## A15 PbV3
HSE06 results
remark: without LO-TO splitting
ω_max(Γ): 258 1/cm

## Fe2Rh4InGa (P4/mmm)
SevenNet-l3i5 (machine-learned potential) results
remark: without LO-TO splitting
ω_max(Γ): 243 1/cm

## MnNbO3 (manganese niobium oxide) (R-3, No. 148)
PET-OMat-S (machine-learned potential) results
remark: without LO-TO splitting
ω_max(Γ): 647 1/cm

## TaZnAl2 (I-4m2)
HSE12s results
remark: without LO-TO splitting
ω_max(Γ): 372 1/cm